Simulation summary

Task: estimate the rev-vdW-DF2 result for the reaction Ti(N(CH3)2)3Cp(g) + 13/2 [AlH(CH3)2]2(g) → Al3Ti(s) + Al(CH3)2Cp(g) + 9 Al(CH3)3(g) + 3 HCN(g) + 19/2 H2(g) (remark: this method missed its lab check, putting depositions too far uphill).
Answer: electronic energy of reaction 10.56 eV, thermodynamic driving force as ΔG of reaction at 200 °C, each gas at 1 bar -1.44 eV, thermodynamic driving force as ΔG of reaction at 300 °C, each gas at 1 bar -3.61 eV and thermodynamic driving force as ΔG of reaction at 400 °C, each gas at 1 bar -5.80 eV

Q: What does rev-vdW-DF2 give for the reaction Ni(acac)2(g) + 5 AlH3(N(CH3)3)(g) → NiAl3(s) + 2 AlH2(acac)(g) + 5 N(CH3)3(g) + 11/2 H2(g) (acac: acetylacetonate) (remark: this method missed its lab check, putting depositions too far uphill)?
A: The electronic energy of reaction is -4.25 eV, the thermodynamic driving force as ΔG of reaction at 200 °C, each gas at 1 bar is -8.47 eV, the thermodynamic driving force as ΔG of reaction at 300 °C, each gas at 1 bar is -9.27 eV and the thermodynamic driving force as ΔG of reaction at 400 °C, each gas at 1 bar is -10.08 eV.

Q: What does RPBE//rev-vdW-DF2 give for the reaction Ru(acac)2(CO)2(g) + 2 H2(g) → Ru(s) + 9/2 C2H4(g) + 3 CO2(g) (acac: acetylacetonate) (remark: this method missed its lab check, putting depositions too far uphill)?
A: The electronic energy of reaction is 0.51 eV, the thermodynamic driving force as ΔG of reaction at 200 °C, each gas at 1 bar is -2.97 eV, the thermodynamic driving force as ΔG of reaction at 300 °C, each gas at 1 bar is -3.68 eV and the thermodynamic driving force as ΔG of reaction at 400 °C, each gas at 1 bar is -4.38 eV.

Q: What does RPBE//rev-vdW-DF2 give for the reaction Rh(acac)3(g) + 9 HCHO(g) → Rh(s) + 9/2 C2H4(g) + 15 CO(g) + 21/2 H2(g) (acac: acetylacetonate) (remark: this method missed its lab check, putting depositions too far uphill)?
A: The electronic energy of reaction is 10.72 eV, the thermodynamic driving force as ΔG of reaction at 200 °C, each gas at 1 bar is -5.55 eV, the thermodynamic driving force as ΔG of reaction at 300 °C, each gas at 1 bar is -8.38 eV and the thermodynamic driving force as ΔG of reaction at 400 °C, each gas at 1 bar is -11.21 eV.

Task: estimate the r2SCAN+rVV10//rev-vdW-DF2 result for the reaction 4/3 AlH3(N(CH3)3)(g) + 1/2 [RhCl(CO)2]2(g) → RhAl(s) + 1/3 AlCl3(g) + 4/3 N(CH3)3(g) + 2 CO(g) + 2 H2(g) (remark: this method missed its lab check, putting depositions too far uphill).
Answer: electronic energy of reaction -1.56 eV, thermodynamic driving force as ΔG of reaction at 200 °C, each gas at 1 bar -4.09 eV, thermodynamic driving force as ΔG of reaction at 300 °C, each gas at 1 bar -4.57 eV and thermodynamic driving force as ΔG of reaction at 400 °C, each gas at 1 bar -5.05 eV

Q: What does rev-vdW-DF2 give for the reaction 3 Rh(acac)(CO)2(g) + 4/3 Si3H8(g) → Rh3Si4(s) + 3 CH3CCH(g) + 3 CH2CO(g) + 6 CO(g) + 23/6 H2(g) + 3 H2O(g) (acac: acetylacetonate) (remark: this method missed its lab check, putting depositions too far uphill)?
A: The electronic energy of reaction is 7.55 eV, the thermodynamic driving force as ΔG of reaction at 200 °C, each gas at 1 bar is -3.16 eV, the thermodynamic driving force as ΔG of reaction at 300 °C, each gas at 1 bar is -5.19 eV and the thermodynamic driving force as ΔG of reaction at 400 °C, each gas at 1 bar is -7.20 eV.

Task: estimate the rev-vdW-DF2 result for the reaction Al3Ti(s) + Ti(CH3)Cl3(g) → TiAl2(s) + TiC(s) + 1/2 [AlCl3]2(g) + 3/2 H2(g) (remark: this method missed its lab check, putting depositions too far uphill).
Answer: electronic energy of reaction -1.29 eV, thermodynamic driving force as ΔG of reaction at 200 °C, each gas at 1 bar -1.84 eV, thermodynamic driving force as ΔG of reaction at 300 °C, each gas at 1 bar -1.91 eV and thermodynamic driving force as ΔG of reaction at 400 °C, each gas at 1 bar -1.98 eV

Q: What does RPBE//rev-vdW-DF2 give for the reaction 7/2 IrSi(s) + Ir(acac)(CO)2(g) → 3/2 Ir3Si(s) + 2 SiO2(s) + 21/4 C(s) + 7/4 CH4(g) (acac: acetylacetonate) (remark: this method missed its lab check, putting depositions too far uphill)?
A: The electronic energy of reaction is -7.40 eV, the thermodynamic driving force as ΔG of reaction at 200 °C, each gas at 1 bar is -7.03 eV, the thermodynamic driving force as ΔG of reaction at 300 °C, each gas at 1 bar is -6.95 eV and the thermodynamic driving force as ΔG of reaction at 400 °C, each gas at 1 bar is -6.85 eV.

Task: estimate the r2SCAN+rVV10//rev-vdW-DF2 result for the reaction TaI5(g) + 13/12 Si3H8(g) → TaSi2(s) + 5/4 SiI4(g) + 13/3 H2(g) (remark: this method missed its lab check, putting depositions too far uphill).
Answer: electronic energy of reaction -1.90 eV, thermodynamic driving force as ΔG of reaction at 200 °C, each gas at 1 bar -3.62 eV, thermodynamic driving force as ΔG of reaction at 300 °C, each gas at 1 bar -3.94 eV and thermodynamic driving force as ΔG of reaction at 400 °C, each gas at 1 bar -4.27 eV

Q: What does optB88-vdW//rev-vdW-DF2 give for the reaction 15/4 Mo3Si(s) + Si3H8(g) → 9/4 Mo5Si3(s) + 4 H2(g) (remark: not checked against measurements)?
A: The electronic energy of reaction is -2.47 eV, the thermodynamic driving force as ΔG of reaction at 200 °C, each gas at 1 bar is -3.95 eV, the thermodynamic driving force as ΔG of reaction at 300 °C, each gas at 1 bar is -4.23 eV and the thermodynamic driving force as ΔG of reaction at 400 °C, each gas at 1 bar is -4.51 eV.

Q: What does r2SCAN+rVV10//rev-vdW-DF2 give for the reaction 2 Ni(EtCp)2(g) + 1/2 Si2Cl6(g) + 7/2 H2(g) → Ni2Si(s) + 4 EtCpH(g) + 3 HCl(g) (EtCpH: 1-ethylcyclopentadiene) (remark: this method missed its lab check, putting depositions too far uphill)?
A: The electronic energy of reaction is -0.48 eV, the thermodynamic driving force as ΔG of reaction at 200 °C, each gas at 1 bar is -1.20 eV, the thermodynamic driving force as ΔG of reaction at 300 °C, each gas at 1 bar is -1.40 eV and the thermodynamic driving force as ΔG of reaction at 400 °C, each gas at 1 bar is -1.59 eV.

Q: What does r2SCAN+rVV10//rev-vdW-DF2 give for the gas-to-solid reaction forming one TiSi2(s) from TiI4(g) and 2 Si2H6(g), with 2 SiI2(g) and 6 H2(g) as by-products (remark: this method missed its lab check, putting depositions too far uphill)?
A: The electronic energy of reaction is 2.85 eV, the thermodynamic driving force as ΔG of reaction at 200 °C, each gas at 1 bar is -0.15 eV, the thermodynamic driving force as ΔG of reaction at 300 °C, each gas at 1 bar is -0.71 eV and the thermodynamic driving force as ΔG of reaction at 400 °C, each gas at 1 bar is -1.27 eV.

Q: What does r2SCAN+rVV10//rev-vdW-DF2 give for the reaction MoO2Br2(g) + 5 SiH2I2(g) → MoSi2(s) + SiBr2(g) + 2 SiO(g) + 5 H2(g) + 10 I(g) (remark: this method missed its lab check, putting depositions too far uphill)?
A: The electronic energy of reaction is 20.13 eV, the thermodynamic driving force as ΔG of reaction at 200 °C, each gas at 1 bar is 13.85 eV, the thermodynamic driving force as ΔG of reaction at 300 °C, each gas at 1 bar is 12.59 eV and the thermodynamic driving force as ΔG of reaction at 400 °C, each gas at 1 bar is 11.32 eV.

Q: What does optB88-vdW//rev-vdW-DF2 give for the reaction Ru(chd)(CO)3(g) + 2 [Al(CH3)2Cl]2(g) → RuAl2(s) + 2 Al(CH3)Cl2(g) + chd(g) + 3 CO(g) + 6 CH3(g) (chd: 1,3-cyclohexadiene) (remark: this method missed its lab check, putting depositions too far uphill)?
A: The electronic energy of reaction is 14.45 eV, the thermodynamic driving force as ΔG of reaction at 200 °C, each gas at 1 bar is 7.33 eV, the thermodynamic driving force as ΔG of reaction at 300 °C, each gas at 1 bar is 6.02 eV and the thermodynamic driving force as ΔG of reaction at 400 °C, each gas at 1 bar is 4.74 eV.

Q: What does r2SCAN+rVV10//rev-vdW-DF2 give for the reaction IrH(PF3)4(g) + 5 AlH3(N(CH3)3)(g) → IrAl(s) + 4 AlF3(g) + 5 N(CH3)3(g) + 2 H2(g) + 4 PH3(g) (remark: this method missed its lab check, putting depositions too far uphill)?
A: The electronic energy of reaction is -8.41 eV, the thermodynamic driving force as ΔG of reaction at 200 °C, each gas at 1 bar is -15.11 eV, the thermodynamic driving force as ΔG of reaction at 300 °C, each gas at 1 bar is -16.43 eV and the thermodynamic driving force as ΔG of reaction at 400 °C, each gas at 1 bar is -17.73 eV.

Q: What does optB88-vdW//rev-vdW-DF2 give for the reaction Ru(acac)2(CO)2(g) + 8/3 SiH2I2(g) → RuSi(s) + SiI4(g) + 2 CH3CHO(g) + 4/3 CH3CCH(g) + 2/3 SiI2(g) + 4 CO(g) + 3 H2(g) (acac: acetylacetonate) (remark: this method missed its lab check, putting depositions too far uphill)?
A: The electronic energy of reaction is 7.75 eV, the thermodynamic driving force as ΔG of reaction at 200 °C, each gas at 1 bar is 1.09 eV, the thermodynamic driving force as ΔG of reaction at 300 °C, each gas at 1 bar is -0.14 eV and the thermodynamic driving force as ΔG of reaction at 400 °C, each gas at 1 bar is -1.36 eV.

Q: What does r2SCAN+rVV10//rev-vdW-DF2 give for the reaction IrCp(CO)2(g) + 5/12 O2(g) → Ir(s) + 5/6 CpH(g) + 17/6 CO(g) (remark: this method missed its lab check, putting depositions too far uphill)?
A: The electronic energy of reaction is 0.64 eV, the thermodynamic driving force as ΔG of reaction at 200 °C, each gas at 1 bar is -1.12 eV, the thermodynamic driving force as ΔG of reaction at 300 °C, each gas at 1 bar is -1.45 eV and the thermodynamic driving force as ΔG of reaction at 400 °C, each gas at 1 bar is -1.77 eV.

Task: estimate the rev-vdW-DF2 result for deposition of solid Mo from gaseous Mo(PF3)6 and HCHO by Mo(PF3)6 + 18 HCHO → Mo + 18 CO + 6 PH3 + 18 HF, with all other species gaseous (remark: this method missed its lab check, putting depositions too far uphill).
Answer: electronic energy of reaction 18.92 eV, thermodynamic driving force as ΔG of reaction at 200 °C, each gas at 1 bar 0.75 eV, thermodynamic driving force as ΔG of reaction at 300 °C, each gas at 1 bar -2.62 eV and thermodynamic driving force as ΔG of reaction at 400 °C, each gas at 1 bar -6.00 eV

Q: What does rev-vdW-DF2 give for the reaction 15 Ni2Si(s) + Ni(iPr-dad)2(g) → Ni31Si12(s) + Si3N4(s) + 8 C(s) + 8 CH4(g) (iPr-dad: 1,4-diisopropyl-1,4-diazabutadiene) (remark: this method missed its lab check, putting depositions too far uphill)?
A: The electronic energy of reaction is -9.31 eV, the thermodynamic driving force as ΔG of reaction at 200 °C, each gas at 1 bar is -14.12 eV, the thermodynamic driving force as ΔG of reaction at 300 °C, each gas at 1 bar is -14.98 eV and the thermodynamic driving force as ΔG of reaction at 400 °C, each gas at 1 bar is -15.81 eV.

Task: estimate the rev-vdW-DF2 result for the reaction 3 IrCp(CO)2(g) + 5 SiH3CH3(g) → Ir3Si5(s) + 3 CpH(g) + 5/2 C2H4(g) + 6 CO(g) + 17/2 H2(g) (remark: this method missed its lab check, putting depositions too far uphill).
Answer: electronic energy of reaction 2.37 eV, thermodynamic driving force as ΔG of reaction at 200 °C, each gas at 1 bar -5.38 eV, thermodynamic driving force as ΔG of reaction at 300 °C, each gas at 1 bar -6.81 eV and thermodynamic driving force as ΔG of reaction at 400 °C, each gas at 1 bar -8.23 eV

Q: What does RPBE//rev-vdW-DF2 give for the reaction 2 TaBr5(g) + 13/2 [AlH(CH3)2]2(g) → Ta2Al(s) + 5 Al(CH3)3(g) + 4 Al(CH3)2Br(g) + 3 Al(CH3)Br2(g) + 13/2 H2(g) (remark: this method missed its lab check, putting depositions too far uphill)?
A: The electronic energy of reaction is -0.85 eV, the thermodynamic driving force as ΔG of reaction at 200 °C, each gas at 1 bar is -8.51 eV, the thermodynamic driving force as ΔG of reaction at 300 °C, each gas at 1 bar is -9.99 eV and the thermodynamic driving force as ΔG of reaction at 400 °C, each gas at 1 bar is -11.46 eV.

Q: What does r2SCAN+rVV10//rev-vdW-DF2 give for the reaction NbCp(CO)4(g) + 2 SiHCl3(g) + 17/6 H2(g) → NbSi2(s) + 5/3 CH3CCH(g) + 4 CO(g) + 6 HCl(g) (remark: this method missed its lab check, putting depositions too far uphill)?
A: The electronic energy of reaction is 9.42 eV, the thermodynamic driving force as ΔG of reaction at 200 °C, each gas at 1 bar is 4.94 eV, the thermodynamic driving force as ΔG of reaction at 300 °C, each gas at 1 bar is 4.06 eV and the thermodynamic driving force as ΔG of reaction at 400 °C, each gas at 1 bar is 3.18 eV.

Q: What does optB88-vdW//rev-vdW-DF2 give for the reaction Cu(dmap)2(g) → Cu(s) + 2 CH3N(CH3)CH2C(CH3)O(g) + H2(g) (dmap: 1-dimethylamino-2-propoxide) (remark: this method missed its lab check, putting depositions too far uphill)?
A: The electronic energy of reaction is 0.39 eV, the thermodynamic driving force as ΔG of reaction at 200 °C, each gas at 1 bar is -1.70 eV, the thermodynamic driving force as ΔG of reaction at 300 °C, each gas at 1 bar is -2.07 eV and the thermodynamic driving force as ΔG of reaction at 400 °C, each gas at 1 bar is -2.44 eV.

Q: What does rev-vdW-DF2 give for the reaction 6 Al(CH3CH(CH2)CH3)3(g) + Ru(CO)5(g) → RuAl6(s) + 9 CH3CH(CH3)CH3(g) + 9 CH3C(CH2)CH3(g) + 5 CO(g) (remark: this method missed its lab check, putting depositions too far uphill)?
A: The electronic energy of reaction is 1.06 eV, the thermodynamic driving force as ΔG of reaction at 200 °C, each gas at 1 bar is -10.90 eV, the thermodynamic driving force as ΔG of reaction at 300 °C, each gas at 1 bar is -13.23 eV and the thermodynamic driving force as ΔG of reaction at 400 °C, each gas at 1 bar is -15.52 eV.

Task: estimate the optB88-vdW//rev-vdW-DF2 result for the reaction Co(CO)3(NO)(g) + Al(CH3)3(g) → CoAl(s) + HCN(g) + 4 CO(g) + 5/2 H2(g) + CH3(g) (remark: this method missed its lab check, putting depositions too far uphill).
Answer: electronic energy of reaction 4.75 eV, thermodynamic driving force as ΔG of reaction at 200 °C, each gas at 1 bar 0.11 eV, thermodynamic driving force as ΔG of reaction at 300 °C, each gas at 1 bar -0.70 eV and thermodynamic driving force as ΔG of reaction at 400 °C, each gas at 1 bar -1.51 eV

Task: estimate the rev-vdW-DF2 result for the reaction Ni(CH2CHCH2)Cp(g) + 6 SiH2I2(g) → NiSi2(s) + CpH(g) + 4 SiHI3(g) + CH3CHCH2(g) + 3 H2(g) (remark: this method missed its lab check, putting depositions too far uphill).
Answer: electronic energy of reaction -2.47 eV, thermodynamic driving force as ΔG of reaction at 200 °C, each gas at 1 bar -3.31 eV, thermodynamic driving force as ΔG of reaction at 300 °C, each gas at 1 bar -3.49 eV and thermodynamic driving force as ΔG of reaction at 400 °C, each gas at 1 bar -3.68 eV

Task: estimate the RPBE//rev-vdW-DF2 result for the reaction 5 Al(C2H5)3(g) + TaBr5(g) → Ta(s) + 5 Al(C2H5)2Br(g) + 5/2 C2H4(g) + 5/2 C2H6(g) (remark: this method missed its lab check, putting depositions too far uphill).
Answer: electronic energy of reaction -2.30 eV, thermodynamic driving force as ΔG of reaction at 200 °C, each gas at 1 bar -4.93 eV, thermodynamic driving force as ΔG of reaction at 300 °C, each gas at 1 bar -5.46 eV and thermodynamic driving force as ΔG of reaction at 400 °C, each gas at 1 bar -5.97 eV

Task: estimate the rev-vdW-DF2 result for the reaction 2 Rh(acac)3(g) + 15/2 Al(CH3)2Cl(g) → Rh2Al5(s) + 5/2 AlCl3(g) + 6 CH3CHCH2(g) + 6 C2H4(g) + 3/2 C2H2(g) + 12 CO(g) + 12 H2(g) (acac: acetylacetonate) (remark: this method missed its lab check, putting depositions too far uphill).
Answer: electronic energy of reaction 23.75 eV, thermodynamic driving force as ΔG of reaction at 200 °C, each gas at 1 bar 0.45 eV, thermodynamic driving force as ΔG of reaction at 300 °C, each gas at 1 bar -3.67 eV and thermodynamic driving force as ΔG of reaction at 400 °C, each gas at 1 bar -7.77 eV

Task: estimate the RPBE//rev-vdW-DF2 result for the reaction Ru(s) + Al(CH3)3(g) → RuAl(s) + 3/4 C(s) + 9/4 CH4(g) (remark: this method missed its lab check, putting depositions too far uphill).
Answer: electronic energy of reaction -2.41 eV, thermodynamic driving force as ΔG of reaction at 200 °C, each gas at 1 bar -2.74 eV, thermodynamic driving force as ΔG of reaction at 300 °C, each gas at 1 bar -2.81 eV and thermodynamic driving force as ΔG of reaction at 400 °C, each gas at 1 bar -2.88 eV

Task: estimate the optB88-vdW//rev-vdW-DF2 result for the reaction 49/6 NiAl(s) + Ni(tmeda)Cl2(g) → 11/6 Ni5Al3(s) + 2 AlN(s) + 2 C(s) + 1/3 [AlCl3]2(g) + 4 CH4(g) (tmeda: tetramethylethylenediamine) (remark: this method missed its lab check, putting depositions too far uphill).
Answer: electronic energy of reaction -8.33 eV, thermodynamic driving force as ΔG of reaction at 200 °C, each gas at 1 bar -10.82 eV, thermodynamic driving force as ΔG of reaction at 300 °C, each gas at 1 bar -11.25 eV and thermodynamic driving force as ΔG of reaction at 400 °C, each gas at 1 bar -11.67 eV

Task: estimate the rev-vdW-DF2 result for the deposition of W(s) from WF6(g) and 3/2 SiH2I2(g), releasing 3/2 SiF4(g) and 3 HI(g) (remark: this method missed its lab check, putting depositions too far uphill).
Answer: electronic energy of reaction -2.97 eV, thermodynamic driving force as ΔG of reaction at 200 °C, each gas at 1 bar -4.19 eV, thermodynamic driving force as ΔG of reaction at 300 °C, each gas at 1 bar -4.42 eV and thermodynamic driving force as ΔG of reaction at 400 °C, each gas at 1 bar -4.65 eV

Task: estimate the optB88-vdW//rev-vdW-DF2 result for the reaction Al(CH3CH(CH2)CH3)3(g) → 1/4 Al4C3(s) + 9/2 C(s) + 27/4 CH4(g) (remark: this method missed its lab check, putting depositions too far uphill).
Answer: electronic energy of reaction -2.96 eV, thermodynamic driving force as ΔG of reaction at 200 °C, each gas at 1 bar -6.83 eV, thermodynamic driving force as ΔG of reaction at 300 °C, each gas at 1 bar -7.54 eV and thermodynamic driving force as ΔG of reaction at 400 °C, each gas at 1 bar -8.23 eV